Task: estimate the r2SCAN meta-GGA result for ordered Sn₀.₂₅Si₀.₇₅O₂ (P2/m) (-1.5% [001] uniaxial strain).
Answer: hole mass (harmonic mean over directions) 1.312 m_e, energy relative to the unstrained cell 1.854 meV/atom and uniaxial stress, positive in tension -4.259 GPa

Task: estimate the DFT-LDA result for ordered Na₀.₅Li₂.₅Bi (P3m1).
Answer: hole mass (harmonic mean over directions) 0.195 m_e, shear modulus (Hill average) 20.51 GPa, Young's modulus (Hill average) 48.71 GPa, elastic constant C11 63.62 GPa and elastic constant C12 13.36 GPa